First-principles data

Formula	System	Functional	Remark	log10 of the equilibrium fractional coverage of the molecular (non-dissociated) precursor state at 400 °C, ignoring its reactions
amorphous SiO<sub>2</sub> with 4.1×10¹⁴ OH/cm²	MoCl5 adsorbed on a full inhibitor layer of 1,2,4-triazole (bound by triazole + OH* → C2H2N3* + H2O; 3.4 per nm²), supercell area 1.45 nm², p<sub>gas</sub> = 10 Pa	transition-state theory on HSE06-D3(BJ)//r2SCAN+rVV10	not checked against measurements; one patch of a glass that a learned potential made; the slab has a lower form; with estimated vibrations	-3.6